At the r2SCAN level, NbPd9Y2 in P4/mmm shows a 11 component of the elastic stiffness tensor in Voigt notation of 241 GPa, a 12 component of the elastic stiffness tensor in Voigt notation of 117 GPa, a 13 component of the elastic stiffness tensor in Voigt notation of 118 GPa, a 33 component of the elastic stiffness tensor in Voigt notation of 233 GPa, a 44 component of the elastic stiffness tensor in Voigt notation of 85.3 GPa and a 66 component of the elastic stiffness tensor in Voigt notation of 90.9 GPa.

According to r2SCAN, AuCuSb2 in Amm2 has a 44 component of the elastic stiffness tensor in Voigt notation of 15.8 GPa, a 55 component of the elastic stiffness tensor in Voigt notation of 33.5 GPa and a 66 component of the elastic stiffness tensor in Voigt notation of 21.3 GPa.

According to r²SCAN+SOC, Cl6CsInTl2 in R-3 has a VB spin splitting of 0.00 meV, an α (VB spin splitting) of 0.00 eV Å, a conduction-band spin splitting Δc of 0.00 meV and a CB spin-splitting coefficient α of 0.00 eV Å.

At the r²SCAN+rVV10 level, C4H10O6Zn in C2/c shows a b-axis hole effective mass of 5.1 m_e and a hole eff. mass (c direction) of 8.9 m_e.

According to r²SCAN+rVV10 shifted to the HSE06 gap, CsNpS4Si in P-1 has a direct absorption edge (α = 1 μm⁻¹) of 3.19 eV, a calculated blueshift of the absorption onset from the bandgap of 0.03 eV, a direct absorption edge (α = 10 μm⁻¹) of 3.78 eV, a direct-transition absorption coefficient α(589 nm) of 0.00 per μm and an ideal solar cell efficiency for a 0.5 μm thick absorber with direct absorption only of 2.8 %.

At the r2SCAN level, S2ScTl in R-3m shows a convex hull distance ΔE_hull of 0.0 meV/atom, a crystal binding energy relative to isolated atoms of 4.60 eV per atom, a crystal density of 5.59 g cm⁻³ and a ΔHf (incl. SOC) of -1.553 eV per atom.

According to r2SCAN, PdPt3Sr2 in R-3m has a shear modulus μ of 49.1 GPa, a Young's modulus of 130 GPa, a lateral contraction ratio ν of 0.32, a crystal density of 12 g cm⁻³, a bulk modulus of 120 GPa and a universal anisotropy of 0.18.

At the r²SCAN+U level, Rb2TlCo2F7 in Imm2 shows a minimum cobalt–fluorine bond distance d_min of 2.03 Å, a minimum rubidium–fluorine bond distance d_min of 2.83 Å and a minimum thallium–fluorine bond distance d_min of 2.90 Å.

According to r²SCAN+U+rVV10, Tl2PbMnCl6 in P-1 has an E_form of -1.35 eV per atom.

At the r2SCAN level, TaRu3Al2 in P4/mmm shows a minimum ruthenium–aluminum bond distance d_min of 2.59 Å and a minimum tantalum–ruthenium bond distance d_min of 2.66 Å.

According to HSE06, AgF6Pt in C2/m has a maximum magnitude of the atomic-sphere moment μ(Ag) of 0.62 μ_B.

According to r2SCAN, Ag2Ga2Y in P4/nmm has a PDOS(EF) of yttrium 4d orbitals per eV per atom of Y of 0.89, a PDOS(EF) of silver 4d orbitals per eV per atom of Ag of 0.082, a PDOS(EF) of gallium 4s orbitals per eV per atom of Ga of 0.038 and a PDOS(EF) of gallium 4p orbitals per eV per atom of Ga of 0.51.

According to r2SCAN, V4SiAs2 in I4/mcm has a smallest silicon–silicon separation d_min of 2.29 Å, a minimum vanadium–silicon bond distance d_min of 2.47 Å and a minimum vanadium–arsenic bond distance d_min of 2.55 Å.

At the r2SCAN level, CdH6IrNa in F-43m shows an E_form of -0.27 eV per atom.

At the r²SCAN shifted to the HSE06 gap level, Ag2F6Zn in P21/c shows a RI at 589 nm (53° from the c axis) of 1.67, a b-axis refractive index at 589 nm of 2.00 and a refractive index at 589 nm in a direction 25° from the a axis of 2.31.

According to r²SCAN+U, F8InNa2V in Cmmm has an electron effective mass for density of states calculations of 28 m_e, an effective density of states for electrons at T = 300 K of 3.8e+21 cm⁻³, an energy difference from the first conduction band to the next with the same spin of 1.03 eV, an energy of the opposite-spin conduction band minimum above the CBM of 0.91 eV, an effective mass of holes of 48 m_e and an effective hole mass for density of states calculations of 14 m_e.